When Ga substituting for Si (site 2 of 3) in Ge7Si3 (Cm) (1 in 9) is calculated with GGA-PBE, the cell length a is 6.958 Å, the b is 4.018 Å, the c is 16.58 Å, the mean dopant–neighbour distance over the 4 closest atoms is 2.467 Å and the relative variation of the volume per atom is 0.654 %.